Si(110), with one H on each top Si atom, etch step (*Si)(*SiH)2SiCl + Cl2(g) → (*SiH)2SiCl2 + *SiCl (Cl2 breaking the Si-Si back bond), 1.25 nm² cell | r²SCAN+rVV10 | outward surface dipole change per cell from before to after the step, with any gas-phase product removed: -0.22 e Å